Calculated properties

DFT-PBE predicts that delta′-NbN (P63/mmc) has a formation energy of -1.14 eV/atom. In experiments on NbN (phase not stated), the formation enthalpy is -56.2 kcal/mol (298 K). DFT-PBEsol gives germania (100) (No. 96) (thickness t = 10.0 Å) a mean distance to the nearest neighbour of 1.770 Å, a distance between the film's outermost nuclei of 7.253 Å and a shortest distance between two atoms of 1.757 Å.